DFT results

formula; symmetry; method; result
monoclinic C16H16Cl2O2Sn; Cc; r2SCAN+rVV10; elastic constant (C46) 0.0 GPa
monoclinic CCe4S3; P2/c; r2SCAN; "nearest neighbours (Ce–C) 2.63 Å; nearest neighbours (Ce–S) 2.84 Å"